1. cubic magnesium monoxide [Fm3̄m], Li-Li pair (Li_Mg–Li_Mg), charge 0, spin 1, about D2h symmetry, nucleus: Mg with 6 O at 2.04 to 2.12 Å, 2.1 Å from the atom with the most spin, mean of 4 alike: PBEsol on HSE06 geometries (remark: HSE06, which gave the structure, may spread the hole too far; not a gapped ground state in this method) quadrupole coupling eQVzz/h of ²⁵Mg -1.29 MHz, net spin on the atom (in its Voronoi cell) 0.001 electrons
2. As on Ga's site near the interface of HfO2 on GaAs(110), 1.1 Å into the GaAs from interface 2, the lower (110) face of GaAs against HfO2, at a site bonded to 3 As + 1 O: TASK (remark: one site in one model; a metastable level in HSE06; the same calculation in HSE06 missed its lab check) transition level above valence band of GaAs (+2/+1) 0.07 eV
3. free-standing (111) slab of monoclinic (P21/c) Hf₀.₅Zr₀.₅O₂ with 6 cation layers, Hf and Zr in alternate planes, bare, doped with 1 Si for Hf per 49 Å² cell, dopants in the middle layers: PBEsol on r2SCAN+rVV10 geometries (remark: not checked against measurements) solution energy (taking up α-cristobalite and giving off monoclinic HfO2) 2.064 eV per Si, magnitude of the change on doping in the vacuum-level step 0.38 eV
4. amorphous indium gallium zinc oxide with an atomic ratio of In:Ga:Zn = 2:3:1, Ga atom (bonded to 4 O; 2.99 Å from the defect) at an O vacancy holding one H (charge -1; as H on metal; the missing O was bonded to 3 In; nearest metals In at 1.8 Å, In at 2.3 Å, In at 2.5 Å, Zn at 2.9 Å and Ga at 3.0 Å): r²SCAN (remark: not checked against measurements; a learned potential made the glass; metals trap two of the electrons, and in HSE06 such forms are almost never as stable as charge +1; without the cell's charged background, about 0.2 eV higher per unit of positive charge; with the core hole its sign may differ) initial-state Ga 1s binding-energy shift (relative to its element's mean in the defect-free film) -0.58 eV, initial-state Ga 1s binding-energy shift (relative to the same atom without the defect) 0.09 eV
5. initially bare tetragonal SrTiO3(001), TiO2-ended, after adsorbing 5.0 HF per nm², 1.21 nm² cell: r2SCAN+rVV10 (remark: a rebuilt layer, which a real surface needn't reach; from a provisional projection) mean F-Sr ICOHP (added F bonded to 2 Sr and 2 Ti) -0.65 eV, mean F-Sr bond order ICOBI (added F bonded to 2 Sr and 2 Ti) 0.06, mean F-Ti ICOHP (added F bonded to 2 Sr and 2 Ti) -2.04 eV, mean F-Ti bond order ICOBI (added F bonded to 2 Sr and 2 Ti) 0.21
6. a-Al₂O₃-coated a-InGaZnO₄, O atom (bonded to 2 Ga at 1.89 to 1.97 Å and 1 Zn at 2.03 Å; 2.3 Å from the defect's centre; 2.3 Å into the amorphous InGaZnO4 from the interface) at N on O's site with added H (charge 0; 0.7 Å into the amorphous InGaZnO4 from the interface) in a stack: PBEsol ΔSCF on HSE06 geometries (remark: atoms' shifts narrowly missed their lab check; one small model of the interface; includes a wider rearrangement of the stack) core-level O 1s binding-energy shift (relative to the mean line inside the amorphous InGaZnO4 without the defect) -0.44 eV, initial-state part of the O 1s shift (relative to the mean line inside the amorphous InGaZnO4 without the defect) -0.64 eV, final-state (screening) part of the O 1s shift (relative to the mean line inside the amorphous InGaZnO4 without the defect) 0.20 eV
7. a-InGaO (In:Ga = 1:2), O atom (bonded to 2 In and 2 Ga; 3.61 Å from the defect) at interstitial H (charge +1; as a hydroxyl; nearest metals Ga at 2.5 Å, In at 2.6 Å, Ga at 2.6 Å, In at 2.7 Å and In at 2.9 Å): r²SCAN (remark: not checked against measurements; a learned potential made the glass; without the cell's charged background, about 0.2 eV higher per unit of positive charge; with the core hole its sign may differ) initial-state O 1s binding-energy shift (relative to its element's mean in the defect-free film) -0.13 eV, initial-state O 1s binding-energy shift (relative to the same atom without the defect) 0.18 eV
8. cubic boron monoarsenide, diffusion of interstitial Mn, path: the lowest for long-range travel, charge +1: PBEsol (remark: not checked against measurements) lowest principal value of the saddle's elastic dipole less the ground state's orientation average (positive if it expands the crystal) -2.0 eV, middle principal value of the saddle's elastic dipole less the ground state's orientation average (positive if it expands the crystal) 4.8 eV, highest principal value of the saddle's elastic dipole less the ground state's orientation average (positive if it expands the crystal) 12.8 eV
9. Ru(0001), with a full layer of H in fcc hollows, C atom (bonded to 3 H and N) of intact adsorbed MeNH2, coverage 0.99 per nm²: PBEsol ΔSCF on r2SCAN+rVV10 geometries (remark: its lab check passed, but had no case like this) core-level C 1s binding energy (from the Fermi level, calibrated to one measured line) 285.85 eV
10. a shorted capacitor of wurtzite Al0.86B0.14N (0001) between Si-ended NiSi2(111) electrodes, 8 cation planes thick, ordered alloy with zigzag chains of the rarer cation, fluorite-type NiSi2 strained to fit the film, abrupt single-domain model, at the interface that the polarization points toward: r2SCAN+rVV10 (remark: not checked against measurements; the electrode is strained by up to 5.8%; an electrode reconstructed) areal density of contacts from the film's Al to the electrode's Si 9.0 per nm², shortest length of contacts from the film's Al to the electrode's Si 2.43 Å, mean length of contacts from the film's Al to the electrode's Si 2.54 Å, areal density of contacts from the film's Al to the electrode's Ni 5.4 per nm², shortest length of contacts from the film's Al to the electrode's Ni 2.71 Å, mean length of contacts from the film's Al to the electrode's Ni 2.77 Å
11. rutile SnO2 [P42/mnm], Pt on Sn's site, charge +1, spin 1/2, about D2h symmetry, nucleus: Sn with 6 O at 2.06 to 2.07 Å, 4.77 Å from the atom with the most spin, mean of 4 alike: HSE06 (remark: the isotropic part lacks core polarization) isotropic ¹¹⁹Sn hyperfine coupling a 2.31 MHz, axial ¹¹⁹Sn hyperfine coupling b (A∥ = a + 2b) -0.31 MHz
12. gas-phase protolysis Cu(dmap)2 + N2H4 → Cu(NH2NH)(dmap) + Hdmap, Hdmap: 1-dimethylamino-2-propanol, dmap: 1-dimethylamino-2-propoxide: ωB97M-V//ωB97X-D3(BJ) (remark: this method missed its lab check on activation energies; the saddle lies below the separated products) activation enthalpy at 298 K (from separated reactants, doublet path) 26.9 kJ/mol
13. monoclinic zirconium(IV) oxide [P2₁/c], substitutional Sb impurity at the Zr site, M_tot = 0 μ_B at q = +1, M_tot = 1 μ_B at q = 0: HISS + one-dimensional multiphonon theory with HSE06 coupling (remark: one charge is never the lowest (negative U); the carrier changes its orbital on the way; from an extrapolated curve; near or past the s-wave limit, so it only shows fast capture; such values missed their lab check badly, and real capture can be far faster) direct multiphonon capture cross-section at 300 K (electron capture at charge +1) 3.9e-13 cm²
14. Ge atom dissolved interstitially in amorphous La₂O₃, charge state +2, averaged over cells: DD-PBE0 on r2SCAN geometries (remark: not checked against measurements; a learned potential made the glass; a saddle is unconfirmed; a lower path may be missing; the glass settles at the lowest site, which raises the barrier) barrier to migrate 10 Å from its lowest site 6.27 eV
15. HfO2 [Pca21], Sc on Hf's site next to Si on Hf's site, charge -2, spin 1/2, about C1 symmetry, nucleus: O with 3 Hf at 2.07 to 2.18 Å, 2.58 Å from the atom with the most spin: HSE06 (remark: the electron may be partly the host's own) principal ¹⁷O hyperfine value (smallest in size) -20.6 MHz, principal ¹⁷O hyperfine value (middle in size) -20.6 MHz, principal ¹⁷O hyperfine value (largest in size) -30.9 MHz, core-polarization part of the isotropic ¹⁷O hyperfine coupling 2.16 MHz
16. gas-phase oxidative-addition TS for IrCl₃ + CH₃OH → IrH(CH₃O)Cl₃, triplet pathway: ωB97X-D3(BJ) O-H distance (breaking bond) 1.48 Å, O-H Mayer bond order (breaking bond) 0.26, Ir-O distance (forming bond) 1.98 Å, Ir-O Mayer bond order (forming bond) 0.72, Ir-H distance (forming bond) 1.60 Å, Ir-H Mayer bond order (forming bond) 0.69